HSE06 hybrid DFT predicts that Cl on O's site in amorphous In-Ga-Zn oxide (In:Ga:Zn = 1:1:2) (at an O site originally bonded to Zn at 1.98 Å, In at 2.11 Å, Zn at 2.13 Å, In at 2.21 Å) (remark: a learned potential made the glass; not checked against measurements; one site in one model; includes a lasting rearrangement of the glass) has a reaction energy ΔE for V_O (charge +2) + ½Cl2 → filled site (charge +1) with EF at the conduction band minimum (negative if favourable) of -2.08 eV.